Pm-3m Rb3AuO(100) on Fm-3m RbF(100) was studied in r²SCAN+rVV10 with HSE06 band edges, where its valence band step from RbF to Rb<sub>3</sub>AuO equals 4.69 eV and its conduction band step from RbF to Rb<sub>3</sub>AuO equals -2.07 eV.
Within r²SCAN+rVV10 with HSE06 band edges, the ZnTe(110) [F-43m]/SrO(100) [Fm-3m] interface is found to have a valence band step from SrO to ZnTe of 1.09 eV and a conduction band step from SrO to ZnTe of -1.65 eV.
Within r²SCAN+rVV10 with HSE06 band edges, the CdCN<sub>2</sub>(11-20) [R-3m]/HgCdTe<sub>2</sub>(100) [P-4m2] [zincblende (110)] interface is found to have a valence band step from HgCdTe<sub>2</sub> to CdCN<sub>2</sub> of -0.850 eV and a conduction band step from HgCdTe<sub>2</sub> to CdCN<sub>2</sub> of 2.32 eV.
the MgB<sub>7</sub>(001) [Imma]/Zn<sub>2</sub>SnO<sub>4</sub>(101) [Imma] [spinel (111)] interface was studied in r²SCAN+rVV10 with HSE06 band edges, where its valence band step from Zn<sub>2</sub>SnO<sub>4</sub> to MgB<sub>7</sub> equals 1.80 eV and its conduction band step from Zn<sub>2</sub>SnO<sub>4</sub> to MgB<sub>7</sub> equals 1.13 eV.